First-principles data

Formula & Space group & Method & Result \\
\hline
A15 Mo3Sn & Pm-3n & GGA-PBEsol & bulk modulus 236 GPa \\
Mg2OS & Pmmn & r²SCAN & shear modulus 64 GPa; Young's modulus 158 GPa \\